DFT results

r2SCAN+rVV10 gives a short-circuited Mo(110)/wurtzite Al0.67Sc0.33N(0001)/Mo(110) capacitor (8 cation planes thick, ordered alloy with zigzag chains of the rarer cation, bcc Mo strained to fit the film, abrupt single-domain model, polarized from bottom to top, with one N vacancy in the layer of cation plane 4 from the bottom, one per 83 Å², neutral cell) (remark: not checked against measurements) a ΔE_vac (ref. N2, 0 K, uncorrected) of 4.77 eV, a Bader electron transfer ΔN (defect → bottom-electrode atoms) of 0.24 and a Bader electron transfer ΔN (defect → top-electrode atoms) of 0.03.